The (001) surface plane of ordered NaBr0.2I0.8 [I4/mmm] (thickness t = 15.8 Å) was studied in DFT-HSE06, where its surface energy per unit area equals 0.1 J m-2. Within DFT-r2SCAN, neutral C at an interstitial site (C_i) in Rh6LaSe8 [R-3] (vs. pure elements, 30 atoms/cell) is found to have a ΔE_f of 2.6 eV. The (110) surface of HfZr4C4N [I4/mmm] (9.3 Å film) was studied in HISS (remark: doubtful: it includes the strain energy of another functional's geometry), where its surface energy per unit area equals 1.8 J m-2. TaPt [P4/mmm] was studied in DFT (LDA) (remark: doubtful: it includes the strain energy of another functional's geometry), where its formation energy per atom equals -0.7 eV per atom. Within DFT-r2SCAN, a neutral Zr vacancy (V_Zr) in In2Pd4ZrHf [P-6m2] (32-atom host supercell) is found to have a mean outward NN displacement Δr around the defect of 0.061 Å and a maximum atomic displacement in the host lattice of 0.136 Å. Co2MoNbSi2 [Pmn21] was studied in TM, where its electronic density of states near the Fermi level (within about 0.4 eV) equals 0.615 states/eV per atom. Within DFT (LDA), TiVO3 [R3c] (remark: not the ground state) is found to have a largest local magnetic moment (spin contribution) of 1.559 μB. The (10-10) surface plane of Pd6Sb2P [P-62m] (thickness t = 18.0 Å) was studied in SCAN+rVV10, where its work function equals 4.7 eV. The (001) surface of Cs2HgF4 [I4/mmm] (14.2 Å film) was studied in WC (remark: doubtful: it includes the strain energy of another functional's geometry), where its surface energy per unit area equals 0.2 J m-2. Within DFT-PBEsol, Ir5Ru4V4 [I4/m] is found to have an average volume per atom of 14 A^3/atom. Mn3Nb2Ta [P4/mmm] was studied in PET-OMat-S (machine-learned potential), where its average volume per atom equals 14 A^3/atom. The (010) surface plane of GaCdCuS3 [Cm] (thickness t = 3.8 Å) was studied in DFT (LDA), where its ionisation energy equals 5.5 eV. Hf substituting for Ti (site 3 of 3) in Ti3Ta2NbRu6 [Fmm2] (1 in 6) was studied in mBEEF, where its electronic density of states near the Fermi level (within about 0.4 eV) equals 1.069 states/eV per atom. Within MS-B86bl, AgCdCa2 [P4/mmm] (remark: doubtful: it includes the strain energy of another functional's geometry) is found to have a CaAg–CaCd mixing energy (Pm-3m endmembers as reference) of 15.67 meV per atom. Within SevenNet-0 (machine-learned potential), InPd3NiGd [R3m] (remark: doubtful: the cell and its end members may not have kept one structure) is found to have a GdNi4In–GdPd4In mixing energy (F-43m endmembers as reference) of 1.862 meV per atom. Within DFT (LDA), the (11-20) surface of CsRbO [R3m] (10.3 Å film) is found to have an ionisation energy of 2.6 eV. Within DFT-PBEsol, a neutral vanadium vacancy (Vac_V) in Mo5V3 [Im-3m] (32-atom host supercell) is found to have an electronic density of states near the Fermi level (within about 0.4 eV) of 0.762 states/eV per atom. Within PBEsol+DMFT, a (001) thin film of Cu3NiPt2 (thickness t ≈ 11 Å (ordered-cell indices)) is found to have a maximum long-time d-shell magnetic moment in the paramagnetic phase of 0.467 μB, a largest unscreened (instantaneous) d-shell local moment of 1.034 μB and a mass enhancement m*/m of 1.677. The (100) surface plane of calcium ferrate(IV) [Pnma] (thickness t = 7.9 Å) was studied in DFT-r2SCAN, where its surface energy per unit area equals 1.0 J m-2. Within PET-OMat-S (machine-learned potential), a neutral Mg vacancy (V_Mg) in Pt3Mg2Si [R-3m] (vs. pure elements, 24 atoms/cell) is found to have a ΔE_f of 1.6 eV. The (100) surface plane of cuprous oxide [Cmcm] (thickness t = 3.7 Å) was studied in vdW-DF3-opt2, where its ionisation energy equals 5.5 eV. As measured, Cu2O (Pn-3m) has an ionisation energy of 5.15 eV (photoemission threshold). Within r2SCAN+SOC, neutral B at an interstitial site (B_i) in Mo2W4NbTa [P-4m2] (32-atom host supercell) is found to have an electronic density of states near the Fermi level (within about 0.4 eV) of 0.419 states/eV per atom. Within rev-vdW-DF2, Cs2AgPbBrCl5 [I4] is found to have an electronic density of states near the Fermi level (within about 0.4 eV) of 0.160 states/eV per atom. Within TASK, a neutral Ag interstitial in RbAgO2 [Pmmm] (32-atom cell) is found to have a calculated largest energy gap near the Fermi level of 0.681 eV and a calculated energy gap between occupied and unoccupied states of 0.000 eV.